First-principles data

r²SCAN gives Ca3Pb in Pm-3m a bulk modulus B of 30 GPa.
r²SCAN+rVV10 predicts that orthorhombic RbAuThTe₃ in Cmcm has an energy separation between the two highest valence bands of 0.31 eV.
r²SCAN+U gives tetragonal CoMnFeO₄ in P4₁22 a hydrostatic pressure coefficient of the energy gap of -9.9 meV/GPa, a calculated derivative of the band gap with respect to ln V of 1.72 eV, a calculated direct-gap volume deformation potential aV of 1.32 eV, a fractional change in magnetic moment per fractional change in volume of 0.15 and a bulk modulus −V(∂P/∂V) of 173 GPa.
r²SCAN predicts that orthorhombic Y₃Rh₄P₄ in Immm has a density of states at the Fermi level of 0.37 per eV per atom.